Computed values

| Compound | Case | Method | Remark | Result |
|---|---|---|---|---|
| Ru(cod)(CO)3 adsorbed on Ru(0001) precovered with 7.5 O per nm² | 1.59 nm² cell, cod: 1,5-cyclooctadiene | rev-vdW-DF2 | this method missed its lab check on clean surfaces; a ligand is bound by another atom than usual | adsorption energy E_ads (negative = bound) -2.96 eV; adsorption energy penalty vs. the clean surface (positive = weaker binding) 1.15 eV |
| BF3 on clean monoclinic HfO2(001) | molecular adsorbate, areal density 0.95 nm⁻² | RPBE-D3//r²SCAN+rVV10 | not checked against measurements; partly dissociated, with a bond stretched by over 18%; the surface is metastable, as it has a lower form; at best metastable, as a reacted form is lower in r2SCAN+rVV10; a bond of the surface opens | adsorption energy (negative if bound) -2.16 eV |